Computed values

Ta-Rh-Cu-Ni compound TaRhCu₃Ni [R3m] by PBEsol → formation energy -0.2 eV atom⁻¹
francium iridium fluoride (Fr₃IrF₆) [Fm3̄m], (110) face, 10.2 Å slab by HSE06 → ionization potential (IP) 4.6 eV
Rb2OsF2Cl4 [C2/m], neutral F vacancy, 36-atom cell by r2SCAN+D3(BJ) → total spin moment per cell 7 μB, highest spin magnetic moment among all atomic sites 1.123 μB
MoCrC2 [P-3m1], neutral C-on-Cr antisite (site 2 of 2), 32-atom cell by HSE06 → density of states within about 0.4 eV of the Fermi energy 0.328 states/eV per atom
Ag1 Al4 Cu3 Pt2 Rh2 Ti4 [I4̄2m] by r2SCAN → formation energy -0.7 eV atom⁻¹
Mg-Sc-Ag compound Mg₄Sc₃Ag [P4/mmm] by r2SCAN → cell length a 3.496 Å, lattice parameter c 14.35 Å, ρ 3.218 g/cm3, average nearest-neighbour interatomic distance 3.013 Å, min. internuclear distance 2.905 Å
Fe-Co-Ni compound FeCoNi₂ [Pm] by MACE-MPA-0 (machine-learned potential) (remark: doubtful: it relaxed to a cell whose proportions differ from the given one's by over 8%) → cell volume per atom 11 A^3/atom
D03 Cu₃Al, silicon substituting for aluminum, substitution level 1/8 by HSE06 (remark: doubtful) → substitution energy 0.6 eV